First-principles data

antipolar orthorhombic Hf0.5Zr0.5O2 (Pbca) with 3.12 cat.% La, 3.12 cat.% Sc and charge-compensating oxygen vacancies (1.56% of O sites) (stress-free, one quasi-random Hf15Zr15LaScO63 cell) was studied in PBEsol (remark: not checked against measurements), where its smallest of the three pseudocubic lattice parameters equals 5.014 angstrom, its middle pseudocubic lattice parameter equals 5.083 angstrom and its length of the longest pseudocubic cell edge equals 5.242 angstrom.
Co-doped antipolar orthorhombic Pbca Hf0.5Zr0.5O2 with 3.12% Co on the cation sites and 1.56% charge-compensating O vacancies on the O sites (stress-free, one quasi-random Zr16Hf15CoO63 cell) was studied in LDA (remark: not checked against measurements), where its smallest of the three pseudocubic lattice parameters equals 4.964 angstrom, its middle pseudocubic lattice parameter equals 5.024 angstrom and its length of the longest pseudocubic cell edge equals 5.187 angstrom.
non-polar orthorhombic HfO2 (space group Pbcn) (clamped to the polar phase's (011) plane at +1% biaxial strain, in its own lowest orientation) was studied in r2SCAN (remark: not checked against measurements), where its smallest of the three pseudocubic lattice parameters equals 4.863 angstrom, its middle pseudocubic lattice parameter equals 5.299 angstrom and its length of the longest pseudocubic cell edge equals 5.593 angstrom.
polar orthorhombic (Pca21) ZrO2 with Si on 6.25% of the cation sites (clamped to the polar phase's (001) plane at -1% biaxial strain, in its own lowest orientation, one quasi-random Zr30Si2O64 cell) was studied in r²SCAN+rVV10 (remark: not checked against measurements), where its smallest of the three pseudocubic lattice parameters equals 4.998 angstrom, its middle pseudocubic lattice parameter equals 5.093 angstrom and its length of the longest pseudocubic cell edge equals 5.253 angstrom.
monoclinic (P21/c) Hf0.5Zr0.5O2 with La on 12.5% of the cation sites, Ge on 6.25% of the cation sites and compensating vacancies on 3.12% of the O sites (stress-free, one quasi-random Hf13Zr13La4Ge2O62 cell) was studied in PBEsol (remark: not checked against measurements), where its smallest of the three pseudocubic lattice parameters equals 5.165 angstrom, its middle pseudocubic lattice parameter equals 5.200 angstrom and its length of the longest pseudocubic cell edge equals 5.320 angstrom.
Within r²SCAN+rVV10, antipolar orthorhombic (Pbca) ZrO2 with Sc on 3.12% of the cation sites and Nb on 3.12% of the cation sites (stress-free, one quasi-random Zr30ScNbO64 cell) (remark: not checked against measurements) is found to have a smallest of the three pseudocubic lattice parameters of 5.024 angstrom, a middle pseudocubic lattice parameter of 5.078 angstrom and a length of the longest pseudocubic cell edge of 5.253 angstrom.
Within HSE06, monoclinic (P21/c) ZrO2 with La on 3.12% of the cation sites, Ga on 3.12% of the cation sites and compensating vacancies on 1.56% of the O sites (stress-free, one quasi-random Zr30LaGaO63 cell) (remark: not checked against measurements) is found to have a smallest of the three pseudocubic lattice parameters of 5.155 angstrom, a middle pseudocubic lattice parameter of 5.194 angstrom and a length of the longest pseudocubic cell edge of 5.338 angstrom.
polar orthorhombic ZrO2 (space group 29) with a cation-site Ge fraction of 6.25% (clamped to the polar phase's (001) plane at -2% biaxial strain, in its own lowest orientation, one quasi-random Zr30Ge2O64 cell) was studied in LDA (remark: not checked against measurements), where its smallest of the three pseudocubic lattice parameters equals 4.898 angstrom, its middle pseudocubic lattice parameter equals 5.123 angstrom and its length of the longest pseudocubic cell edge equals 5.237 angstrom.
Y-doped t-Hf0.5Zr0.5O2 (P42/nmc) with 6.25% cation substitution, 1.56% charge-compensating and 1.56% uncompensated O vacancies per O site (stress-free, one quasi-random Hf15Zr15Y2O62 cell) was studied in r²SCAN+rVV10 (remark: not checked against measurements), where its smallest of the three pseudocubic lattice parameters equals 5.080 angstrom, its middle pseudocubic lattice parameter equals 5.085 angstrom and its length of the longest pseudocubic cell edge equals 5.161 angstrom.
tetragonal (P42/nmc) HfO2 with Ce on 37.5% of the cation sites (stress-free, one quasi-random Hf20Ce12O64 cell) was studied in PBEsol (remark: the tetragonal cell is distorted, and is tetragonal only on average), where its smallest of the three pseudocubic lattice parameters equals 5.187 angstrom, its middle pseudocubic lattice parameter equals 5.211 angstrom and its length of the longest pseudocubic cell edge equals 5.280 angstrom.
Within PBEsol, HfO2 in the monoclinic P21/c phase, Y substituting on 12.5% of cation sites and F on 6.25% of anion sites (stress-free, one quasi-random Hf28Y4O60F4 cell) (remark: not checked against measurements) is found to have a smallest of the three pseudocubic lattice parameters of 5.159 angstrom, a middle pseudocubic lattice parameter of 5.198 angstrom and a length of the longest pseudocubic cell edge of 5.315 angstrom.
monoclinic (P21/c) ZrO2 with Gd on 3.12% of the cation sites and Nb on 3.12% of the cation sites (stress-free, one quasi-random Zr30GdNbO64 cell) was studied in HSE06 (remark: not checked against measurements), where its smallest of the three pseudocubic lattice parameters equals 5.157 angstrom, its middle pseudocubic lattice parameter equals 5.202 angstrom and its length of the longest pseudocubic cell edge equals 5.331 angstrom.
orthorhombic antipolar Hf0.5Zr0.5O2 (space group No. 61, Pbca) containing cerium on 25% of its cation sites (stress-free, one quasi-random Hf12Zr12Ce8O64 cell) was studied in LDA, where its smallest of the three pseudocubic lattice parameters equals 5.101 angstrom, its middle pseudocubic lattice parameter equals 5.126 angstrom and its length of the longest pseudocubic cell edge equals 5.250 angstrom.
Y-doped antipolar orthorhombic Pbca Hf0.5Zr0.5O2 with 6.25% Y on the cation sites and 1.56% charge-compensating O vacancies on the O sites (clamped to the polar phase's (001) plane at 0% biaxial strain, in its own lowest orientation, one quasi-random Hf15Zr15Y2O63 cell) was studied in r2SCAN (remark: not checked against measurements), where its smallest of the three pseudocubic lattice parameters equals 5.067 angstrom, its middle pseudocubic lattice parameter equals 5.095 angstrom and its length of the longest pseudocubic cell edge equals 5.278 angstrom.
tetragonal (P42/nmc) HfO2 co-doped with Y on 12.5% and Ge on 6.25% of the cation sites, with compensating vacancies on 3.12% of the O sites (stress-free, one quasi-random Hf26Y4Ge2O62 cell) was studied in LDA (remark: not checked against measurements; the tetragonal cell is distorted, and is tetragonal only on average), where its smallest of the three pseudocubic lattice parameters equals 5.031 angstrom, its middle pseudocubic lattice parameter equals 5.058 angstrom and its length of the longest pseudocubic cell edge equals 5.073 angstrom.
polar orthorhombic (Pca21) Hf0.5Zr0.5O2 (clamped to the polar phase's (001) plane at +3% biaxial strain, in its own lowest orientation, one quasi-random Hf16Zr16O64 cell) was studied in LDA (remark: not checked against measurements), where its smallest of the three pseudocubic lattice parameters equals 4.894 angstrom, its middle pseudocubic lattice parameter equals 5.147 angstrom and its length of the longest pseudocubic cell edge equals 5.354 angstrom.
Within r2SCAN, antipolar orthorhombic (Pbca) HfO2 with Te on 3.12% of the cation sites (stress-free, one quasi-random Hf31TeO64 cell) (remark: not checked against measurements) is found to have a smallest of the three pseudocubic lattice parameters of 5.017 angstrom, a middle pseudocubic lattice parameter of 5.073 angstrom and a length of the longest pseudocubic cell edge of 5.238 angstrom.
monoclinic Hf0.5Zr0.5O2 (P21/c) alloyed with Si at 6.25% of the metal sites (clamped to the polar phase's (001) plane at 0% biaxial strain, in its own lowest orientation, one quasi-random Hf15Zr15Si2O64 cell) was studied in LDA (remark: not checked against measurements; the monoclinic phase is strongly distorted), where its smallest of the three pseudocubic lattice parameters equals 4.979 angstrom, its middle pseudocubic lattice parameter equals 5.135 angstrom and its length of the longest pseudocubic cell edge equals 5.227 angstrom.
Within LDA, orthorhombic antipolar HfO2 (space group No. 61, Pbca) containing cerium on 9.38% of its cation sites (stress-free, one quasi-random Hf29Ce3O64 cell) is found to have a smallest of the three pseudocubic lattice parameters of 4.996 angstrom, a middle pseudocubic lattice parameter of 5.046 angstrom and a length of the longest pseudocubic cell edge of 5.200 angstrom.
the tetragonal (P42/nmc) phase of HfO2 doped with Al on 6.25% of cation sites, with 1.56% of the O sites vacant for charge compensation (clamped to the polar phase's (001) plane at -3% biaxial strain, in its own lowest orientation, one quasi-random Hf30Al2O63 cell) was studied in r²SCAN+rVV10 (remark: not checked against measurements; the tetragonal cell is distorted, and is tetragonal only on average), where its smallest of the three pseudocubic lattice parameters equals 4.848 angstrom, its middle pseudocubic lattice parameter equals 5.066 angstrom and its length of the longest pseudocubic cell edge equals 5.234 angstrom.
Within r²SCAN+rVV10, the tetragonal (P42/nmc) phase of ZrO2 doped with Yb on 18.8% of cation sites, with 4.69% of the O sites vacant for charge compensation (stress-free, one quasi-random Zr26Yb6O61 cell) (remark: not checked against measurements; nearer to cubic than to tetragonal) is found to have a smallest of the three pseudocubic lattice parameters of 5.127 angstrom, a middle pseudocubic lattice parameter of 5.128 angstrom and a length of the longest pseudocubic cell edge of 5.134 angstrom.
monoclinic ZrO2 (P21/c) alloyed with Ce at 6.25% of the metal sites (clamped to the polar phase's (111) plane at +1% biaxial strain, in its own lowest orientation, one quasi-random Zr30Ce2O64 cell) was studied in LDA (remark: not checked against measurements), where its smallest of the three pseudocubic lattice parameters equals 4.935 angstrom, its middle pseudocubic lattice parameter equals 5.060 angstrom and its length of the longest pseudocubic cell edge equals 5.296 angstrom.
P21/c HfO2 with 9.38% of the cations replaced by Pb, charge-balanced by O vacancies at 4.69% site concentration (stress-free, one quasi-random Hf29Pb3O61 cell) was studied in r²SCAN+rVV10 (remark: not checked against measurements), where its smallest of the three pseudocubic lattice parameters equals 5.052 angstrom, its middle pseudocubic lattice parameter equals 5.230 angstrom and its length of the longest pseudocubic cell edge equals 5.271 angstrom.
Within PBEsol, In,Nb co-doped antipolar orthorhombic Pbca HfO2 with 12.5% In and 12.5% Nb on the cation sites (stress-free, one quasi-random Hf24In4Nb4O64 cell) (remark: not checked against measurements) is found to have a smallest of the three pseudocubic lattice parameters of 4.985 angstrom, a middle pseudocubic lattice parameter of 5.048 angstrom and a length of the longest pseudocubic cell edge of 5.213 angstrom.
HfO2 in the orthorhombic Pbcn structure with 3.12% Sr on the cation sublattice and 1.56% charge-compensating vacancies on the O sublattice (clamped to the polar phase's (001) plane at -2% biaxial strain, in its own lowest orientation, one quasi-random Hf31SrO63 cell) was studied in r²SCAN+rVV10 (remark: not checked against measurements), where its smallest of the three pseudocubic lattice parameters equals 4.922 angstrom, its middle pseudocubic lattice parameter equals 5.138 angstrom and its length of the longest pseudocubic cell edge equals 5.684 angstrom.
monoclinic P21/c Hf0.5Zr0.5O2 co-doped with La (6.25%) and P (6.25%) on the cation sublattice (stress-free, one quasi-random Hf14Zr14La2P2O64 cell) was studied in PBEsol (remark: not checked against measurements), where its smallest of the three pseudocubic lattice parameters equals 5.182 angstrom, its middle pseudocubic lattice parameter equals 5.185 angstrom and its length of the longest pseudocubic cell edge equals 5.370 angstrom.
antipolar orthorhombic (Pbca) Hf0.5Zr0.5O2 with Al on 3.12% of the cation sites, Ga on 3.12% of the cation sites and compensating vacancies on 1.56% of the O sites (stress-free, one quasi-random Hf15Zr15AlGaO63 cell) was studied in r2SCAN (remark: not checked against measurements), where its smallest of the three pseudocubic lattice parameters equals 5.015 angstrom, its middle pseudocubic lattice parameter equals 5.076 angstrom and its length of the longest pseudocubic cell edge equals 5.225 angstrom.
the tetragonal (P42/nmc) phase of ZrO2 doped with Zn on 3.12% of cation sites, with 1.56% of the O sites vacant for charge compensation (clamped to the polar phase's (001) plane at -2% biaxial strain, in its own lowest orientation, one quasi-random Zr31ZnO63 cell) was studied in LDA (remark: not checked against measurements), where its smallest of the three pseudocubic lattice parameters equals 4.913 angstrom, its middle pseudocubic lattice parameter equals 5.101 angstrom and its length of the longest pseudocubic cell edge equals 5.122 angstrom.
the tetragonal (P42/nmc) phase of Hf0.5Zr0.5O2 doped with Er on 12.5% of cation sites, with 3.12% of the O sites vacant for charge compensation (stress-free, one quasi-random Hf14Zr14Er4O62 cell) was studied in r2SCAN (remark: not checked against measurements), where its smallest of the three pseudocubic lattice parameters equals 5.119 angstrom, its middle pseudocubic lattice parameter equals 5.136 angstrom and its length of the longest pseudocubic cell edge equals 5.148 angstrom.
Within PBEsol, polar orthorhombic (Pca21) ZrO2 with Ba on 3.12% of the cation sites and compensating vacancies on 1.56% of the O sites (clamped to the polar phase's (111) plane at -2% biaxial strain, in its own lowest orientation, one quasi-random Zr31BaO63 cell) (remark: not checked against measurements) is found to have a smallest of the three pseudocubic lattice parameters of 5.017 angstrom, a middle pseudocubic lattice parameter of 5.060 angstrom and a length of the longest pseudocubic cell edge of 5.231 angstrom.
P21/c ZrO2 with 6.25% of the cations replaced by Fe, charge-balanced by O vacancies at 1.56% site concentration (stress-free, one quasi-random Zr30Fe2O63 cell) was studied in PBEsol (remark: not checked against measurements), where its smallest of the three pseudocubic lattice parameters equals 5.128 angstrom, its middle pseudocubic lattice parameter equals 5.185 angstrom and its length of the longest pseudocubic cell edge equals 5.297 angstrom.
monoclinic P21/c ZrO2 co-doped with Al (6.25%) and Ta (6.25%) on the cation sublattice (clamped to the polar phase's (001) plane at -2% biaxial strain, in its own lowest orientation, one quasi-random Zr28Al2Ta2O64 cell) was studied in r2SCAN (remark: not checked against measurements), where its smallest of the three pseudocubic lattice parameters equals 4.930 angstrom, its middle pseudocubic lattice parameter equals 5.189 angstrom and its length of the longest pseudocubic cell edge equals 5.369 angstrom.